First-principles data

The recoil ejection of HfS from the surface of monoclinic HfO<sub>2</sub>(-111), initially bare, with O replaced by S at 5.3 per nm² (HfS (bridging ligands included) kicked normal to and out of the surface, 3 Hf-O, 2 Hf-S and 1 S-Hf bonds to the surface, Hf lying 1.44 Å below the top atom, 1.31 nm² lateral cell, 0 K) was studied in r2SCAN (remark: not checked against measurements), where its single-point removal energy of neutral HfS with no geometry optimization equals 14.94 eV.